Simulation summary

- the gas-phase dissociation Lu(OH)2 → Lu(OH) + OH: B2GP-PLYP-D3(BJ)//ωB97X-D3(BJ) (remark: not checked against measurements) bond dissociation energy (BDE) at 0 K 4.48 eV
- a stack of MoS2, WS2 and MoS2 (bottom to top) in AbA CaC AcA stacking, sites lettered from the bottom, anions in capitals, strained to a common lattice: r2SCAN+rVV10 (remark: not checked against measurements) interlayer spacing between layers 1 and 2 from the bottom (nearest atomic planes) 3.111 Å, interlayer spacing between layers 2 and 3 from the bottom (nearest atomic planes) 3.126 Å
- N_O defect in a-In-Ga-Zn-O with a cation ratio of In:Ga:Zn = 2:3:1, O site originally coordinated by two Ga at 1.84 and 1.85 Å and one In at 2.16 Å: HSE06 (relaxed in HSE06) (remark: a learned potential made the glass; not checked against measurements, and a related check on crystals missed; one site in one model) effective Hubbard correlation energy U of the defect 0.89 eV
- amorphous Si2N2O with 1.7 × 10¹⁴ NH2/cm², 3.4 × 10¹⁴ OH/cm² and 3.4 × 10¹⁴ NH/cm², etch step (*NH)2(*O)Si(OH) + HF(g) → (*NH)2(*O)SiF + H2O(g) (HF replacing OH), reacting Si: initial d(Si-O) = 1.62, 1.66 Å, d(Si-N) = 1.70, 1.73 Å, 1.62 Å bond broken, 1.18 nm² supercell: RPBE//r2SCAN+rVV10 (remark: not checked against measurements; its edge-sharing tetrahedra may be unusually reactive; one patch of a glass that a learned potential made; one site of one small amorphous model; the surface is metastable, as it has a lower form) ΣE(isolated products) − ΣE(isolated reactants) -0.38 eV, energy of the adsorbed products relative to the separated reactants -0.49 eV, energy required to desorb the volatile reaction product 0.11 eV
- a single Mo adatom at a close-packed step, with Cu in every second site of its edge, of Mo(110): transition-state theory on RPBE with r2SCAN+rVV10's prefactor (remark: the same calculation in r2SCAN+rVV10 missed its lab check on barriers; the adatom is metastable, as it's lower once it enters or rearranges the surface; the added element's arrangement is assumed) terrace hopping rate per path at 25 °C 53 s⁻¹, terrace hopping rate per path at 100 °C 7100 s⁻¹, terrace hopping rate per path at 250 °C 1.9e+06 s⁻¹, terrace hopping rate per path at 400 °C 4.1e+07 s⁻¹
- hydrogen-terminated Si(001)-2×1 surface, reaction AsH3(g) + H* → AsH2* + H2(g) (exchange with a surface group; the two bonds swap partners) at a surface Ge atom next to Ge, 2.36 nm² supercell: ωB97M-V//r2SCAN+rVV10 with a CCSD(T) cluster correction (remark: not checked against measurements) pre-reaction adsorption energy, negative when bound -0.24 eV, energy change on going from the separated reactants to the separated products -0.49 eV, reaction energy ΔE, separated reactants → adsorbed products (before desorption) -0.54 eV, E_des (product) 0.06 eV
- aqueous Si-Sn scission with OH⁻ as the etching species (SiH2(OH)-SnH3 cluster for SiGeSn), explicit solvation by 3 further H2O, 1 mol dm⁻³ etchant, by an associative mechanism: ωB97M-V/SMD//B3LYP-D4 (remark: this method missed its lab check) ΔE_elec of the product complex vs. separated reactants -147.1 kJ mol⁻¹
- Mn at the coincidence interface of Rh(111) with Ta-terminated WC-type TaN(0001), one solute atom per 1.00 nm², matched at 16:13 surface cells, rotated by 13.9°, TaN strained by 1.5% and 1.5%: r²SCAN (remark: this method missed its lab check; an idealized interface, with no sites tried inside the TaN; the host has moments that may be an artifact; the conductor would break within itself first) Rice-Wang change in work of separation per solute atom, solute on the TaN fracture surface (negative if embrittling) 0.65 eV, change in interfacial work of separation ΔW_sep per area, solute on the TaN side after fracture 0.10 J/m²
- gaseous W(CO)2(N2), name: dicarbonyl(dinitrogen)tungsten: ωB97M-V//ωB97X-D3(BJ) (remark: not checked against measurements; unsure, as CCSD(T) disagrees) AIE 7.19 eV
- the reaction CH3CH2CH3* → CH3CH2CH2* + H* on Mo/Si-terminated tetragonal MoSi2(110): r2SCAN+rVV10//rev-vdW-DF2 (remark: the same calculation in rev-vdW-DF2 missed its lab check) activation barrier relative to the adsorbed reactant 1.09 eV, transition-state energy referenced to the vapor-phase reactant 0.57 eV
- S substituting for Ni at the (110) twin boundary in MnP-type NiSi, 2.94 solute atoms per nm²: r²SCAN minimum S–Si separation 2.26 Å, minimum S–Ni separation 2.26 Å, Bader-analysis charge state of the sulfur solute (negative = electrons gained) -1.40 e, solute-induced expansion normal to the boundary (relative to the clean boundary) 0.16 Å
- α-Al2O3 (R-3c), Sn on Al's site, charge +1, no free-carrier scattering, 1e20 defects/cm³, averaged over directions: r2SCAN + T-matrix and Boltzmann transport (remark: this method missed its lab check on dopants that give free carriers; the defect's scattering is probably a little low) κ_ph at T = 200 K 47.6 W/mK, κ_ph at T = 400 K 21.8 W/mK, κ_ph at T = 600 K 14.9 W/mK